- Ag2SnGeSi2P6 in P1, P1 order with 50% unlike pairs: PET-MAD-S 1.6 (machine-learned potential) relative energy taking the P1 atomic ordering with 71% unlike-species pairs as zero -1.945 meV/atom